Simulation summary

GaAlSb2 (R3m), +1% biaxial strain in the (0001) plane / GGA-PBEsol (remark: doubtful: the gap is so narrow that the bands may be crossed or inverted) / calculated band-gap energy 0.09 eV